Computed values

[r2SCAN meta-GGA] Ga3HfY (Cmcm): mean Bader basin volume (Y) = 16.1 Å³, mean Bader basin volume (Hf) = 17.2 Å³, mean Bader basin volume (Ga) = 21.8 Å³
[r²SCAN+rVV10] C16H20CoN14S2 (P-1): site moments (Co) = 2.55 μB
[r2SCAN meta-GGA] Cu2GeSe4 (I-42m): interband ε2 (3 eV) = 2.7, interband ε2 (5 eV) = 8.9
[r²SCAN+rVV10] Rb5Cl2F3 (C2/m): nearest neighbours (Rb–F) = 2.68 Å, nearest neighbours (Rb–Cl) = 3.26 Å
[r2SCAN meta-GGA] AlTiN2 (P4/mmm): unscreened plasma energy of free electrons = 6.01 eV, least unscreened plasma energy over polarisations = 5.50 eV, lowest plasmon = 2.25 eV, width of clear window above plasmon = 0.18 eV, plasmonic quality −ε1/ε2 at 633 nm = 3.2, sunlight absorbed by an opaque piece = 36 %
[r2SCAN meta-GGA] BaEu2O5Zn (Pnma): elastic constant (C44) = 50.0 GPa, elastic constant (C55) = 73.7 GPa, elastic constant (C66) = 32.9 GPa
[r2SCAN meta-GGA] S2Sc6Se3Te (C2/m): interband ε2 (0.5 eV) = 58, interband ε2 (0.75 eV) = 36, interband ε2 (1 eV) = 24, interband ε2 (1.25 eV) = 16, interband ε2 (1.5 eV) = 12, interband ε2 (2 eV) = 5.3
[r2SCAN meta-GGA] Y2ScRuGa3Ge2 (Amm2): nearest neighbours (Ru–Ga) = 2.59 Å, nearest neighbours (Ga–Ge) = 2.67 Å, nearest neighbours (Sc–Ru) = 2.69 Å, nearest neighbours (Y–Ru) = 2.91 Å
[r²SCAN+rVV10] HfK2Pu2Se6 (C2/m): nearest neighbours (Hf–Se) = 2.69 Å, nearest neighbours (Pu–Se) = 2.91 Å, nearest neighbours (K–Se) = 3.26 Å
[r2SCAN meta-GGA] V5P3N (P63/mcm): calculated band gap = 0.00 eV
[r2SCAN meta-GGA] In2NiRh (P4/mmm): permittivity at 633 nm (ε1) = -1.1, permittivity at 633 nm (ε2) = 11
[r2SCAN meta-GGA] In3N2Zr7 (Cmmm): volume = 19.1 Å³/atom